Calculated properties

We ran BEEF-vdW on Sn2VMnSe8 (space group P-1, no. 2) (remark: not the ground state; doubtful: it relaxed to a cell whose proportions differ from the given one's by over 8%) and found that its density of states within about 0.4 eV of the Fermi level is 0.541 states/eV per atom, its spin polarisation near the Fermi level is 46.39 % and its largest spin moment on one atom is 3.145 μB.
We ran DFT (r2SCAN) on LuNa3Cl6 (space group R-3, no. 148) and found that its mean electron mass is 0.43 m_e.